Simulation summary

wurtzite ZnO in P63mc, Mg on Zn's site next to a vacancy of Zn, charge 0, spin 1, about C1 symmetry, nucleus: Zn with 4 O at 1.94 to 2.01 Å, 5.31 Å from the atom with the most spin by r²SCAN on HSE06 geometries (remark: the isotropic part lacks core polarization) → isotropic ⁶⁷Zn hyperfine coupling a -9.44 MHz, axial ⁶⁷Zn hyperfine coupling b (A∥ = a + 2b) -0.94 MHz